Computed values

Q: What does PBEsol give for HfZrC (R3m, rhombohedral)?
A: The elastic stiffness constant C13 is 70.93 GPa, the elastic stiffness constant C33 is 227.9 GPa, the elastic stiffness constant C44 is 50.75 GPa, the orientationally averaged unscreened plasma frequency is 3.948 eV, the in-plane Drude plasma frequency is 4.212 eV and the c-axis Drude plasma frequency is 3.359 eV.

Task: estimate the PBEsol result for GaInN2 (R-3m, rhombohedral).
Answer: G_Hill 96.61 GPa, Young's modulus E in the Hill approximation 250.0 GPa, elastic stiffness constant C11 337.1 GPa, elastic stiffness constant C12 166.0 GPa and elastic stiffness constant C13 98.31 GPa